First-principles data

Compound	Symmetry	Method	Result
monoclinic Mn2ZnCu3Ca2Se8	Cm	DFT-r2SCAN	ΔH_f -0.9 eV/atom
cubic NiZn3 intermetallic	Pm-3m	DFT-r2SCAN	atomic volume 13 Å^3/atom